Computed values

Compound; Space group; Functional; Result
AgCo2O4; C2/m; HSE06; calculated energy band gap 0.36 eV
Ni(SH)Br; No. 31; HSE06; calculated direct gap Eg^dir 2.75 eV